Q: What does PBEsol give for HfZr2TiSi8 (hafnium zirconium titanium silicide) (Amm2, No. 38)?
A: The density of states within about 0.4 eV of the Fermi level is 0.290 states/eV per atom, the shear modulus (Hill average) is 104.0 GPa, the Young's modulus (Hill average) is 249.1 GPa and the Poisson's ratio (Hill average) is 0.197.

Task: estimate the PBEsol result for a Zn atom occupying a Ga lattice site in a sheet of GaHgTeI (1 in 9) (remark: doubtful).
Answer: work function 5.15 eV

Q: What does r²SCAN+rVV10 give for AuSn4Sb5 (gold tin antimonide) (Fmmm, No. 69)?
A: The theoretical band gap is 0.00 eV.

Task: estimate the r²SCAN result for cubic perovskite TiBaO3.
Answer: lattice constant a 3.994 Å, density 6.078 g/cm³, mean distance to the nearest neighbour 2.162 Å and mean distance from Ti to its 6 nearest neighbours 1.997 Å
Measurements on it find a = 4 Å (cubic perovskite, high-temperature paraelectric phase) and a density of 6.017 g/cm³ (cubic, above 393 K).